| crystal | symmetry | system | method | result | measured |
|---|---|---|---|---|---|
| Tc5W2Ge2 | I4/mmm | - | isotropic Eliashberg theory in PBEsol | superconducting transition temperature from isotropic Eliashberg theory 7.5 K | - |
| Zr2O | P-3m1 | - | isotropic Eliashberg theory in r2SCAN | superconducting transition temperature from isotropic Eliashberg theory 0.2 K | - |
| Ti4ScN5 | Immm | - | isotropic Eliashberg theory in r2SCAN | superconducting transition temperature from isotropic Eliashberg theory 8.4 K | - |
| Nb5ScC6 | P-3m1 | spin-orbit: if heavy | isotropic Eliashberg theory in r2SCAN | superconducting transition temperature from isotropic Eliashberg theory 12.2 K | - |
| Ho3Tm2S6 | C2/m | - | isotropic Eliashberg theory in r2SCAN | superconducting transition temperature from isotropic Eliashberg theory 0.4 K | - |
| RhLi2H3 | Immm | spin-orbit: if heavy | isotropic Eliashberg theory in r2SCAN | superconducting transition temperature from isotropic Eliashberg theory 0.7 K | - |
| SnNb2Ta | P42/mmc | spin-orbit: if heavy | Eliashberg theory (on r2SCAN's linear response, with PBEsol's spin-orbit correction) | superconducting transition temperature from isotropic Eliashberg theory 14.1 K; anisotropic Eliashberg Tc with the r2SCAN functional (incl. SOC correction, if any) 14.7 K; total EPC strength 1.35; α²F-weighted log-average phonon energy from r2SCAN, including any correction for SOC 12.5 meV; electronic heat capacity coefficient calculated with r2SCAN, after any correction for spin-orbit interaction 24.90 mJ/(mol K²); intrinsic London penetration depth from r²SCAN, with any correction for spin-orbit coupling 92 nm | SnNb2Ta (Pm-3n): superconducting temperature = 16.4 K |
| PdRh3Ac2Ge4 | P-4m2 | - | isotropic Eliashberg theory in r2SCAN | superconducting transition temperature from isotropic Eliashberg theory 3.7 K | - |
| HfNb6Mo5 | P3m1 | - | isotropic Eliashberg theory in r2SCAN | superconducting transition temperature from isotropic Eliashberg theory 3.7 K | - |
| Sc2LiO3 | C2/m | spin-orbit: if heavy | isotropic Eliashberg theory in r2SCAN | superconducting transition temperature from isotropic Eliashberg theory 12.7 K | - |
| Sc4O3N | Pm-3m | - | isotropic Eliashberg theory in r2SCAN | superconducting transition temperature from isotropic Eliashberg theory 4.6 K | - |
| Sc2Mg2O | Fd-3m | - | isotropic Eliashberg theory in PBEsol | superconducting transition temperature from isotropic Eliashberg theory 0.0 K | - |
| ZrNbC2 | P4/nmm | spin-orbit: if heavy | isotropic Eliashberg theory in r2SCAN | superconducting transition temperature from isotropic Eliashberg theory 16.1 K | - |
| Co2NiGe6 | P-3m1 | spin-orbit: if heavy | isotropic Eliashberg theory in r2SCAN | superconducting transition temperature from isotropic Eliashberg theory 0.2 K | - |
| Pd12P2H5 | Pmm2 | spin-orbit: if heavy | isotropic Eliashberg theory in r2SCAN | superconducting transition temperature from isotropic Eliashberg theory 9.4 K | - |
| LiGeTe2 | R-3m | spin-orbit: if heavy | Eliashberg theory (on r2SCAN's linear response, with PBEsol's spin-orbit correction) | superconducting transition temperature from isotropic Eliashberg theory 0.6 K; anisotropic Eliashberg Tc with the r2SCAN functional (incl. SOC correction, if any) 0.7 K; total EPC strength 0.49; α²F-weighted log-average phonon energy from r2SCAN, including any correction for SOC 9.4 meV; electronic heat capacity coefficient calculated with r2SCAN, after any correction for spin-orbit interaction 3.98 mJ/(mol K²); intrinsic London penetration depth from r²SCAN, with any correction for spin-orbit coupling 66 nm | - |